When a Si DB backed by three O atoms near the Si₀.₅Ge₀.₅(001)/SiO₂ interface, Si₀.₅Ge₀.₅ strained to Si (3.6 Å into the amorphous SiO2 from interface 2, total charge 0, reaction: Si• + H2O → Si-OH + H) is calculated with HSE06 (remark: one path at one site in one model; an end point may not be fully relaxed; the path dips below its start; not checked against measurements), the energy of the initial state relative to the neutral dangling bond alone and H2O in the gas is -0.19 eV.
When a Ge dangling bond (backed by two O and one Ge) near the interface of GeO2 on Ge(001) (model 2) (1.1 Å into the amorphous GeO2 from interface 1, total charge 0, reaction: Ge• + H2O → Ge-OH + H) is calculated with HISS (remark: one path at one site in one model; the released atom ends up bonded, not free; an end point may not be fully relaxed; may include a change elsewhere in the stack; the path dips below its start; not checked against measurements), the energy of the initial state relative to the neutral dangling bond alone and H2O in the gas is 0.06 eV.
We ran r2SCAN on a Si dangling bond (backed by two Si and one O) near the interface of SiO2 on Si0.75Ge0.25(001) strained to Si (0.7 Å into the Si0.75Ge0.25 from interface 2, total charge 0, reaction: Si• + H2O → Si-OH + H) (remark: one path at one site in one model; the released atom ends up bonded, not free; not checked against measurements) and found that its energy of the initial state relative to the neutral dangling bond alone and H2O in the gas is 0.82 eV, its energy of the transition state relative to the neutral dangling bond alone and H2O in the gas is 0.90 eV and its energy of the final state relative to the neutral dangling bond alone and H2O in the gas is -0.28 eV.
When a near-interface dangling-bond defect on a C atom bonded to three Si atoms, in SiO₂ on the polar (0001)/(000-1) surfaces of 4H-SiC (0.8 Å into the 4H-SiC from interface 2, the C face, (000-1), of 4H-SiC against SiO2, total charge 0, reaction: C• + H2O → C-OH + H) is calculated with HISS (remark: one path at one site in one model; the released atom ends up bonded, not free; an end point may not be fully relaxed; the path dips below its start; not checked against measurements), the energy of the initial state relative to the neutral dangling bond alone and H2O in the gas is -0.14 eV.